Simulation summary

Nb2O3F3 (space group C2/c, #15) by r²SCAN+rVV10 => bulk modulus 156 GPa
Ga3N2O2F11 (space group P21/c), (011) surface by r²SCAN+rVV10 => ionization potential 8.63 eV
Lu2Cu3Zn8Al6 (space group R-3m, #166) by DFT (r2SCAN) => bulk modulus 106 GPa
YMnFeO5 (space group Pbam) by r²SCAN+U => volume 11.1 Å³ per atom
Pb2SnAs2 (space group R-3m, #166) by r²SCAN, from the Fermi surface => mean plasma frequency in r2SCAN 3.96 eV
Sc3RuC4 (space group C2/m, #12) by DFT (r2SCAN) => energy of formation -0.59 eV per atom
Pt2SeS (space group P-4m2, #115) by DFT (r2SCAN) => computed least direct gap 0.39 eV
Mg4WO5 (space group I4/m, #87) by r²SCAN+U => energy of formation -2.41 eV per atom
Sr2Al2TiGeO6(BO3)2 (space group R-3, #148), temperature: 300 by hybrid DFT (HSE06) => share of the heat-carrying phonons' scattering that is by four-phonon collisions at 300 K by the Boltzmann equation in HSE06 10.5 %, free path beyond which half of the heat is carried at 300 K by the Boltzmann equation in HSE06 12.4 nm
HfGeAs (space group P4/nmm, #129) by DFT (r2SCAN) => phonon-limited resistivity at 300 K along the best direction in r2SCAN 14.57 μΩ cm, ratio of the highest to the lowest resistivity by direction in r2SCAN 5.66, phonon-limited resistivity at 77 K by Ziman's formula in r2SCAN 3.08 μΩ cm, rise of the phonon-limited resistivity with temperature at 300 K in r2SCAN 0.362 % per K, Drude lifetime of the electrons at 300 K 8.7 fs, plasma energy in r2SCAN 5.29 eV
WMoF6 (space group R-3) by r²SCAN+U+rVV10 => bulk modulus 40 GPa
GdRuZnB6 (space group Pbam) by DFT (r2SCAN) => density 7.28 g/cm³, energy above competing phases 81 meV/atom, cohesive energy 5.83 eV/atom
CaCu2Ga (space group P6_3/mmc, #194), spin-orbit: if heavy by DFT (r2SCAN) => phonon-limited resistivity at 300 K along the best direction in r2SCAN, with any correction for spin-orbit coupling 6.59 μΩ cm, ratio of the highest to the lowest resistivity by direction in r2SCAN, with any correction for spin-orbit coupling 5.48, phonon-limited resistivity at 77 K by Ziman's formula in r2SCAN, with any correction for spin-orbit coupling 1.70 μΩ cm, rise of the phonon-limited resistivity with temperature at 300 K in r2SCAN, with any correction for spin-orbit coupling 0.351 % per K, Drude lifetime of the electrons at 300 K in r2SCAN, with any correction for spin-orbit coupling 13.3 fs, plasma energy in r2SCAN, with any correction for spin-orbit coupling 6.37 eV
CdIn3SnP5 (space group C222_1, #20), (011) surface by r²SCAN+rVV10 => surface energy 0.84 J/m²
Cu4Mn13Al11Te32 (space group P-4, #81) by a learned potential, Reuss's bound at 300 K, on a structure that the potential relaxed and DFT didn't => Reuss bulk modulus at 300 K by a learned potential 39.5 GPa
In3O3(BO3) (space group P6_3/m, #176), (11-20) surface by DFT (r2SCAN) (remark: perhaps lowered by a distortion) => surface energy 1.14 J/m²